Calculated properties

ωB97M-V//ωB97X-D3(BJ) predicts that an intermediate of the gas-phase reaction Mo(N(CH3)2)4 + cyclo[NHSiH2NHSiH2] → Mo(NHSiH2NHSiH2N(CH3)2)(N(CH3)2)3 (singlet, with both the old and the new bonds; second reactant: a molecular model of a silazane ring of two Si; surface modeled: silicon nitride) (remark: not checked against measurements; a structure keeps a stray imaginary mode) has an enthalpy at 298 K relative to the separated reactants of -45.4 kJ/mol.

ωB97M-V//ωB97X-D3(BJ) predicts that the entrance-channel complex of the gas-phase WH₃Cl₃ + BH₃ → WH₄Cl₂ + BH₂Cl exchange reaction (singlet state) (remark: not checked against measurements) has an enthalpy at 298 K relative to the separated reactants of -68.5 kJ/mol.